Calculated properties

Cu1 Fe4 Ni1 Pd2 [P4/mmm, #123]; EAM (force field); c$_{44}$ 73.90 GPa; isotropic Poisson ratio (VRH) 0.360; polycrystalline longitudinal sound velocity 4.671 km/s; polycrystalline shear wave velocity 2.183 km/s; θ$_D$ from elastic constants 314.6 K
HfRh2P2 [P-3m1]; PET-OMat-S (machine-learned potential) (remark: without LO-TO splitting); maximum zone-center phonon frequency (no LO-TO splitting) 358 cm-1
Co1 Ni5 Si3 [Amm2, #38]; HSE06 (remark: doubtful: it includes the strain energy of another functional's geometry); ΔE$_f$ -0.46 eV atom⁻¹
Ag1 Au2 Ga2 La1 [P$\bar{3}$m1, #164]; LDA; electronic DOS in a window of about ±0.2 eV centered on the Fermi energy 0.518 states/eV per atom
wolframite-type indium vanadate [P2/c, #13], (100) in-plane biaxial strain of -1%; PBEsol; direction-averaged hole mass m$_h$ (harmonic mean) 1.140 m_e; strain energy E$_s$ 1.857 meV atom⁻¹; mean in-plane stress σ$_∥$ (positive = tensile) -2.454 GPa
Ir1 Mn1 Mo1 Ta1 [F$\bar{4}$3m, #216]; LDA; net spin moment 0.73 μB/atom
PtNi4 [I4/m], +0.8% biaxial strain in the (001) plane; PBEsol+SOC; electronic DOS in a window of about ±0.2 eV centered on the Fermi energy 1.565 states/eV per atom; largest local spin magnetic moment μ$_{spin}$ 0.614 Bohr magnetons; maximum absolute local orbital moment 0.103 Bohr magnetons
C2 Sc1 Ta1 [Pmmn, #59]; revTPSS; electronic DOS in a window of about ±0.2 eV centered on the Fermi energy 0.143 states/eV per atom